DFT results

Pt3W (P2/m) was studied in DFT-r2SCAN, where its volume equals 15.3 Å³/atom.
B8Cr3NiO24Ru4 (P-1) was studied in DFT-r2SCAN, where its G equals 110 GPa and its tensile modulus equals 282 GPa.
CdGa35N36 (P3m1) was studied in DFT-r2SCAN, where its G equals 105 GPa and its tensile modulus equals 266 GPa.
Within DFT-r2SCAN, In4Ga2O9 (Cmcm) is found to have a calculated density of 6.79 g cm⁻³, an energy above the convex hull of competing phases of 20 meV/atom and a cohesive energy E_c of 4.63 eV atom⁻¹.
CaMnO8P2 (C2/m) was studied in r2SCAN+U, where its ΔH_f equals -2.59 eV atom⁻¹.
Within DFT-r2SCAN, Cu3Ge4NaO12 (Im-3) is found to have a calculated density of 6.26 g cm⁻³, an energy above the convex hull of competing phases of 60 meV/atom, a cohesive energy E_c of 4.55 eV atom⁻¹ and a DOS(E_F) of 0.70 per eV per atom.
O6PbTi2 (C2/m) was studied in r2SCAN+U (remark: the crystal is unstable), where its decomposition energy per O2 released equals -0.02 eV per molecule.
a Rh2SbScTeZr(112) slab (P-4m2) was studied in r2SCAN+rVV10, where its ionisation energy equals 3.96 eV.